Computed values

Crystal & Space group & Method & Remark & net magnetization [μ_B/atom] \\
\hline
BaEuO2 & R-3m & DFT (r2SCAN) & the magnetic order is undecided & 0.0 \\
CaMo₂Si₂C & No. 123 & DFT-PBE & - & 0.0 \\
LiLa2MnO6 & P21/c & r2SCAN+U & - & 0.2 \\
Th₂Ga₃ & No. 63 & DFT-PBE & - & 0.0 \\
Ca₄IrAl₃Si₂ & No. 38 & DFT (r2SCAN) & - & 0.0 \\
KTl2InCl4 & Imm2 & r2SCAN+rVV10 & - & 0.0 \\
Zr₄Al₃C₆ & No. 160 & DFT-PBE & - & 0.0 \\
RbAcMo₂O₈ & No. 82 & DFT-PBEsol & - & 0.0 \\
CsBa₂Au₅Sn & No. 156 & DFT-PBE & - & 0.1 \\
D019 YMg₃ & No. 194 & DFT (r2SCAN) & - & 0.0 \\
LiIrP & No. 129 & r2SCAN+rVV10 & - & 0.0 \\
AcGaGe & No. 109 & DFT (r2SCAN) & - & 0.0 \\